Compound & Case & Functional & Remark & Result \\
\hline
interstitial B at the Si-terminated CoSi$_2$(111)–N-terminated WC-type TaN(0001) coincidence boundary & one solute atom per 0.86 nm², with TaN strained -2.2% and -2.2% to fit a 7:12 surface-cell match at 10.9° rotation & r2SCAN & not checked against measurements; an idealized interface, with no sites tried inside the TaN; a lower structure may exist; the clean interface may be only metastable & minimum segregation energy over all sites, referenced to an interstitial site in bulk CoSi$_2$ (negative = attractive) -3.01 eV \\
interstitial nitrogen at the coincidence-lattice interface between Si-terminated CoSi$_2$(111) and Si-terminated 3C-SiC(111) & most stable interstitial configuration, interfacial area of 1.10 nm² per solute, 9:13 surface-cell matching, rotated 13.9°, strains of 1.5% and 1.5% applied to SiC & r2SCAN & not checked against measurements; an idealized interface, with no sites tried inside the SiC & interstitial segregation energy with respect to bulk CoSi$_2$ (negative if segregation is exothermic) -2.27 eV \\
interstitial N at the coincidence interface of Si-terminated CoSi2(111) with N-terminated wurtzite AlN(000-1) & one solute atom per 1.10 nm², with AlN strained 0.7% and 0.7% to fit a 9:13 surface-cell match at 13.9° rotation & RPBE & not checked against measurements; an idealized interface, with no sites tried inside the AlN & minimum segregation energy over all sites, referenced to an interstitial site in bulk CoSi$_2$ (negative = attractive) -1.99 eV \\
interstitial F at the coincidence interface of Si-terminated CoSi2(111) with β-Si3N4(0001) & most stable interstitial configuration, interfacial area of 0.49 nm² per solute, 4:1 surface-cell matching, rotated 0°, strains of -1.2% and -1.2% applied to Si$_3$N$_4$ & r2SCAN & not checked against measurements; an idealized interface, with no sites tried inside the Si3N4 & interstitial segregation energy with respect to bulk CoSi$_2$ (negative if segregation is exothermic) -2.92 eV \\